Simulation summary

At the HSE06//r2SCAN+rVV10 level, H-terminated diamond(100)-(2×1), one H per dimer atom, at an adsorbed HF density of 1.0 per nm² (simulation cell with a 1.01 nm² cross-section parallel to the surface) (remark: a rebuilt layer, which a real surface needn't reach; r2SCAN+rVV10 missed its lab check on level shifts) shows a highest occupied level of the slab's upper half (relative to vacuum) of -5.15 eV and a lowest unoccupied level of the slab's upper half (relative to vacuum) of -0.56 eV.
According to r2SCAN+rVV10, Ge(111) capped by a monolayer of Cl, one on each topmost Ge (simulation cell with a 1.25 nm² cross-section parallel to the surface) has a highest occupied level of the slab's upper half (relative to vacuum) of -6.13 eV and a lowest unoccupied level of the slab's upper half (relative to vacuum) of -5.42 eV.
At the HSE06//r2SCAN+rVV10 level, β-Si3N4(10-10) terminated by 4.5 NH2 and 4.5 NH per nm², after substitution of 4.5 NH2 per nm² by Cl (simulation cell with a 1.32 nm² cross-section parallel to the surface) shows a highest occupied level of the slab's upper half (relative to vacuum) of -6.85 eV and a lowest unoccupied level of the slab's upper half (relative to vacuum) of -1.27 eV.
According to HSE06//r2SCAN+rVV10, Si(100)-(2×1), with one Br on each dimer atom, after replacing 0.8 Br per nm² by F (1.18 nm² cell) (remark: r2SCAN+rVV10 missed its lab check on level shifts) has a highest occupied level of the slab's upper half (relative to vacuum) of -6.32 eV and a lowest unoccupied level of the slab's upper half (relative to vacuum) of -4.62 eV.
According to HSE06//r2SCAN+rVV10, initially bare α-Al2O3(1-102), after adsorbing 0.8 HBr per nm² (1.22 nm² cell) has a highest occupied level of the slab's upper half (relative to vacuum) of -7.55 eV and a lowest unoccupied level of the slab's upper half (relative to vacuum) of -1.91 eV.